orthorhombic intermetallic Ni₂CuAl₃ (Cmmm, no. 65)
functional: DFT-PBEsol
N(E) within ~0.2 eV of EF: 0.269 states/eV per atom

monoclinic TiGeSi (010) surface (C2/c, no. 15), 8.3 Å thick film
functional: DFT (r2SCAN)
N(E) within ~0.2 eV of EF: 0.491 states/eV per atom

orthorhombic lithium iron zinc arsenide LiFe₂ZnAs₂ (110) surface (Pmma, no. 51), 5.8 Å thick film
functional: vdW-DF
remark: doubtful
N(E) within ~0.2 eV of EF: 0.922 states/eV per atom

tetragonal copper tin oxide CuSnO₂ (P4mm, no. 99)
functional: rev-vdW-DF2
remark: doubtful
N(E) within ~0.2 eV of EF: 0.362 states/eV per atom

cubic intermetallic CoTi (110) surface (Pm3̄m, no. 221), 8.3 Å thick film
functional: DFT (LDA)
remark: doubtful
N(E) within ~0.2 eV of EF: 0.839 states/eV per atom

LuTiN2 (P4/mmm), (110) surface, 6.7 Å film
functional: DFT-PBEsol
remark: doubtful
N(E) within ~0.2 eV of EF: 0.201 states/eV per atom

rhombohedral intermetallic PtFe (101̄0) surface (R3̄m, no. 166), 4.7 Å thick film
functional: DFT-PBEsol
N(E) within ~0.2 eV of EF: 0.943 states/eV per atom
near-EF spin polarization: -56.10 %
largest atomic spin magnetic moment: 2.966 μ_B

hexagonal titanium arsenide TiAs (P6₃/mmc, no. 194)
functional: DFT-PBE
N(E) within ~0.2 eV of EF: 0.469 states/eV per atom

Au (111) surface, 16.5 Å thick film
functional: DFT-PBEsol
N(E) within ~0.2 eV of EF: 0.302 states/eV per atom

pyrite PdSe₂ (010) surface, 9.5 Å thick film
functional: DFT-PBEsol
N(E) within ~0.2 eV of EF: 0.407 states/eV per atom

FeSb2 (Pnnm), (010) surface, 9.8 Å film
functional: WC
N(E) within ~0.2 eV of EF: 0.797 states/eV per atom
near-EF spin polarization: -36.05 %
largest atomic spin magnetic moment: 1.972 μ_B

rhombohedral intermetallic Li₄Ag₂InBi (R3m, no. 160)
functional: RPBE
N(E) within ~0.2 eV of EF: 0.247 states/eV per atom

Ti (Fm-3m), (111) surface, 9.5 Å film
functional: vdW-DF-cx
N(E) within ~0.2 eV of EF: 2.009 states/eV per atom

TaWMo (Fmm2), (100) surface, 4.8 Å film
functional: DFT-PBEsol
N(E) within ~0.2 eV of EF: 1.389 states/eV per atom

monoclinic ZrTiAs₂Br₂ (P2/m, no. 10), free-standing 2D crystal, 1-layer
functional: PBE+D3(BJ)
remark: doubtful: the k-mesh, or the interpolation on it, may be too coarse
N(E) within ~0.2 eV of EF: 0.316 states/eV per atom

Mo (001) surface, 12.6 Å thick film
functional: optB88-vdW
N(E) within ~0.2 eV of EF: 0.795 states/eV per atom